Q: What does HSE06 give for a single N-for-O substitution in an amorphous oxide with cation composition In:Ga:Zn = 1:3:2 (3-fold O site, pre-defect distances 1.86/1.89 Å to Ga and 2.19 Å to In) (remark: a learned potential made the glass; not checked against measurements, and a related check on crystals missed; the RPA puts such levels lower in energy; one site in one model; includes a lasting rearrangement of the glass)?
A: The E_CBM - E(+1/-1) is 1.26 eV.

Task: estimate the LAK ΔSCF on r2SCAN geometries result for an N atom (bonded to 4 Ti at 1.98 to 2.18 Å; 2.2 Å from the defect's centre; in the electrode's outer plane) at a Ti vacancy (in the electrode's outer plane) in a stack of monoclinic ZrO2(010) between TiN(001) electrodes with 5.5 more O per nm² (remark: atoms' shifts narrowly missed their lab check; one small model of the interface; includes a wider rearrangement of the stack; atoms move off their sites).
Answer: N 1s BE (vs. EF, calibrated to one measured line) 395.91 eV and N 1s core-level shift relative to the mean binding energy inside the defect-free electrode -1.21 eV

Q: What does HSE06 + Boltzmann transport with a constant relaxation time give for tetragonal InPd2Y2 (P4/mbm) (cell and coordinates from the r²SCAN meta-GGA) (remark: the same calculation in r2SCAN missed its lab check on Hall coefficients for a constant mean free path; a component's sign depends on the scattering that is assumed)?
A: The low-field ordinary Hall constant at 295 K for a field applied along the a direction (positive if hole-like) is -0.196 ×10⁻¹⁰ m³/C, the normal Hall coefficient at 295 K in a weak magnetic field parallel to c (negative for n-type conduction) is -12.6 ×10⁻¹⁰ m³/C and the ordinary ⟨RH⟩ (295 K, B → 0, orientation average) is -4.34 ×10⁻¹⁰ m³/C.

Q: What does r2SCAN+rVV10 give for a free-standing (101) film of 8 cation layers cut from polar orthorhombic (Pca21) HfO2 (polar axis c, at -3% biaxial strain, bare, faces named by its polarization as cut) (remark: not checked against measurements; the film left that phase as it relaxed, and what it became depends on the search)?
A: The mean M–(μ_2-O) bond distance on the face with positive bound charge is 2.03 angstrom, the average q_Bader of O bound to 2 cations (P+ face) is -1.27 e, the mean M–(μ_3-O) bond distance on the face with positive bound charge is 2.14 angstrom and the average q_Bader of O bound to 3 cations (P+ face) is -1.31 e.

Q: What does r2SCAN+rVV10 give for W(CO)6 adsorbed on a full inhibitor layer of aniline (bound by aniline + OH* → C6H6N* + H2O; 4.5 per nm²), less one molecule per cell, on amorphous Al2O3 with 7.2 OH per nm² (1.11 nm² cell) (remark: one patch of a glass that a learned potential made; the slab has a lower form)?
A: The d_min(O_molecule–H_inhibitor) is 2.45 angstrom, the height of the precursor's W relative to the undisturbed layer's topmost non-H atom is 2.5 angstrom and the net charge of the adsorbed molecule by Bader charge analysis is -0.03 e.

Task: estimate the CCSD(T)//ωB97X-D3(BJ) result for the gas-phase dissociative ionization e⁻ + CHF2CHF → CHF2CF + H⁺ + 2 e⁻ (parent molecule: 1,2,2-trifluoroethyl radical) (remark: not checked against measurements).
Answer: 0 K thermochemical limit for the reaction 17.62 eV

Task: estimate the r2SCAN result for interstitial O next to interstitial O in HfZrO4 (Pc) (polar orthorhombic phase, Hf and Zr in alternate (001) planes, charge 0, on the O site with 2 Zr at 2.04 to 2.16 Å and 1 Hf at 2.13 Å, atom: O with 1 O at 1.46 Å, 2 Zr at 2.10 to 2.14 Å and 1 Hf at 2.66 Å, part of the defect).
Answer: ground-state Bader charge of O -0.71 e

Q: What does r2SCAN+rVV10//rev-vdW-DF2 give for MoO2Br adsorbed on Si-terminated tetragonal MoSi2(112) (remark: the same calculation in rev-vdW-DF2 missed its lab check on binding energies; the surface itself rearranges)?
A: The Gibbs adsorption energy within the harmonic approximation at 200 °C and 10 Pa is -3.78 eV, the Gibbs adsorption energy within the harmonic approximation at 300 °C and 10 Pa is -3.48 eV and the Gibbs adsorption energy within the harmonic approximation at 400 °C and 10 Pa is -3.18 eV.

Q: What does RPBE give for a pseudomorphic Os overlayer on Hf(0001) (remark: the same calculation in r2SCAN+rVV10 missed its lab check on wetting; the slab's magnetism may be an artefact)?
A: The formation energy per atom of monolayer 1 relative to the unstrained bulk metal (negative = wetting) is 0.55 eV, the incremental formation energy per atom of layer 2 vs. unstrained bulk metal is 1.85 eV, the incremental formation energy per atom of layer 3 vs. unstrained bulk metal is 0.96 eV, the γ(1 ML/substrate) − γ(bare substrate), with μ_metal = E_bulk is 0.97 J m⁻², the mean adatom binding energy in the first ML, gas-phase atom reference (positive = bound) is 7.05 eV and the energy change per atom on swapping the first monolayer with the substrate's outermost layer is -0.53 eV.

Q: What does ωB97M-V//r2SCAN+rVV10 give for the reaction Ga* + 3 F* + Al(CH3)3(g) → Ga vacancy + GaF2(CH3)(g) + AlF(CH3)2(g) at a top Ga atom (originally bonded to 5 F) on GaF3(01-12), fivefold site (surface unit cell of 2.01 nm²) (remark: r2SCAN+rVV10 missed its lab check on which materials etch)?
A: The total reaction energy per atom removed is 2.91 eV.

Q: What does r2SCAN+rVV10 give for La-doped wurtzite Al0.75Sc0.25N with La on 8.33% of cation sites (σ = 0, single SQS configuration, Al32Sc12La4N48) (remark: not checked against measurements)?
A: The lattice parameter a is 3.292 angstrom and the c-axis lattice parameter is 5.093 angstrom.

Task: estimate the HSE06 on r2SCAN geometries result for an O atom (bonded to 2 In, 1 Ga and 1 Zn; 3.04 Å from the defect) at interstitial H (charge -1; as a hydroxyl; nearest metals Ga at 2.5 Å, In at 2.6 Å, In at 2.9 Å, Ga at 2.9 Å and In at 3.0 Å) in amorphous InGaZnO4 with a low mass density of 5.24 g cm⁻³ (remark: such values missed their lab check; a learned potential made the glass; metals trap two of the electrons, and in HSE06 such forms are almost never as stable as charge +1; includes a lasting rearrangement of the glass).
Answer: C_Q (e²qQ/h) of ¹⁷O -2.95 MHz

Task: estimate the r2SCAN+rVV10 result for a full inhibitor layer of methanethiol (bound by MeSH → CH3S* + ½ H2) on clean copper (111) surface (1.48 nm² supercell, coverage of 6.1 molecules/nm²) (remark: this method missed its lab check on layers' densities and losses).
Answer: mean reaction energy per molecule -1.28 eV and reaction energy of re-inserting the least stable molecule into the layer -1.31 eV

Task: estimate the RPBE ΔSCF on r2SCAN+rVV10 geometries result for a C atom (in C2H6N; bonded to 3 H and N; one of 2 alike) of the adsorbed product of the step Hf(NMe2)4 → Hf(NMe2)3* + NMe2* on adsorbate-free Rh(111) (adsorption density 1.01 nm⁻²) (remark: not checked against measurements; the product may have lower forms).
Answer: C 1s core-level shift (CLS) referenced to C with 3 H and one N as neighbors in the free Hf(NMe2)4 molecule, with the adsorbate-free substrate's work function added -0.81 eV

Task: estimate the r2SCAN+rVV10 + SOC result for Rh_Mo in free-standing monolayer 2H-MoSe2 (remark: such values missed their lab check).
Answer: E(+2/+1) - E_VBM -0.45 eV, E_CBM - E(+2/+1) 1.91 eV, ε(+2/+1) vs. vacuum -5.93 eV, E(+1/0) - E_VBM 0.39 eV, E_CBM - E(+1/0) 1.08 eV and ε(+1/0) vs. vacuum -5.09 eV

Task: estimate the HSE06 on r2SCAN geometries result for a Zn atom (bonded to 5 O; 3.67 Å from the defect) at an O vacancy holding one H (charge +1; as H on metal; the missing O was bonded to 2 In and 1 Ga; nearest metals In at 2.0 Å, In at 2.4 Å, Ga at 2.4 Å, Ga at 3.2 Å and Zn at 3.5 Å) in In-Ga-Zn oxide (amorphous, 3:1:2 metal atomic ratio) (remark: such values missed their lab check; a learned potential made the glass).
Answer: QCC C_Q for Zn-67 29.1 MHz

Q: What does PBE0-D3(BJ)/SMD//B3LYP-D4 with no outer waters give for the aqueous conversion of [Au(C3H3O4)(OH)(H2O)2]⁺ (square planar, singlet, ligand bound by 1 carboxyl O, protonated at carboxyl O) to [Au(C3H2O4)(H2O)2]⁺ (square planar, singlet, ligand bound by 2 carboxyl O) (balanced by liquid water; ligand, in any protonation state: malonate) (remark: not checked against measurements)?
A: The ΔG°(25 °C) is -3.8 kJ/mol.

Q: What does rev-vdW-DF2 give for a bilayer of α-In2Se3-type Ga2Se3 (fourfold side up) on α-In2Se3-type Ga2Se3 (fourfold side down) in AbBcA CaBbC stacking (stacking written from the bottom layer up, anion sites capitalized) (remark: not checked against measurements)?
A: The VBM relative to the vacuum level above is -5.045 eV and the conduction-band minimum (CBM) measured from the upper-surface vacuum level is -4.341 eV.

Q: What does PW6B95-D3(BJ)//ωB97X-D3(BJ) give for the gas-phase ligand exchange Ti(N(CH3)2)2Cl2 + AlH3 → TiH(N(CH3)2)Cl2 + AlH2(N(CH3)2) (remark: not checked against measurements)?
A: The heat of reaction ΔH at 298 K is 29.7 kJ/mol.

Task: estimate the CCSD(T)//ωB97X-D3(BJ) result for the gas-phase dissociative electron attachment e⁻ + Al(SiMe3)Cl2 → AlCl2 + SiMe3⁻ (remark: not checked against measurements).
Answer: 0 K thermochemical limit for the reaction 2.22 eV

Q: What does r2SCAN give for the point defect C_i in beta-Si3N4 (P63/m) (most favourable atomic arrangement for each defect charge) (remark: not checked against measurements)?
A: The E(-1/-2) - E_VBM is 2.95 eV, the pressure coefficient of ε(-1/-2) − EV is 20 meV/GPa and the d(EC − ET)/dp, -1/-2 level is -5 meV/GPa.

Q: What does optB88-vdW//rev-vdW-DF2 give for the (10-10) face of hexagonal Ti5Si3 (P63/mcm) (outer planes as cut: Ti2/Ti2Si2/Ti2/Ti2 at depths of 0.0/1.6/3.2/3.8 Å) (remark: not checked against measurements)?
A: The surface formation energy (at mid-range chemical potentials) is 2.7 J m⁻².

Q: What does transition-state theory on PBEsol with r2SCAN+rVV10's prefactor give for an isolated Ru adatom on Ru(0001) biaxially stretched by 3% (remark: not checked against measurements)?
A: The per-path rate constant for hopping in the lowest-barrier direction at 25 °C is 54 s⁻¹, the per-path rate constant for hopping in the lowest-barrier direction at 100 °C is 8000 s⁻¹, the per-path rate constant for hopping in the lowest-barrier direction at 250 °C is 2.4e+06 s⁻¹ and the per-path rate constant for hopping in the lowest-barrier direction at 400 °C is 5.7e+07 s⁻¹.

Q: What does B2GP-PLYP-D3(BJ)//ωB97X-D3(BJ) give for the gas-phase dissociative electron attachment e⁻ + HfCpBr2 → HfCpBr⁻ + Br (remark: not checked against measurements)?
A: The 0 K thermochemical limit for the reaction is 3.92 eV.